[r2SCAN+rVV10] AlInGaBAs4 (Pm): formation energy = -0.22 eV/atom
[DFT (LDA)] orthorhombic CoBiS (Pmn21, no. 31): mean density of states in a window of roughly ±0.2 eV centred on E_F = 0.423 states/eV per atom, G_VRH = 66.13 GPa, E_VRH = 168.1 GPa, Poisson's ratio (Hill) = 0.271, longitudinal sound speed in the polycrystalline material = 4.697 km/s, shear sound speed (polycrystalline) = 2.632 km/s
[PET-OMAD-S (machine-learned potential)] tetragonal Ag3AuAl4 (I4mm, no. 107): cell volume per atom = 16.3 Å³/atom
[optB86b-vdW] tetragonal Al3AsSb2 (I-4m2, no. 119): formation energy = -0.24 eV/atom